First-principles data

Crystal & Symmetry & Case & Theory & Remark & Formation energy per atom [eV atom⁻¹] \\
\hline
Cu2ZnBr2I2 & P1 & - & DFT-PBEsol & - & -0.55 \\
Mg$_2$ZrAg & I4/mmm, #139 & - & DFT-r2SCAN & - & -0.04 \\
RbCrSnSe$_4$ & P1, #1 & P1 order with 67% unlike pairs & DFT-r2SCAN & - & -0.87 \\
HfIrNiSi$_2$ & Cccm, #66 & - & SCAN & doubtful: it includes the strain energy of another functional's geometry & -0.86 \\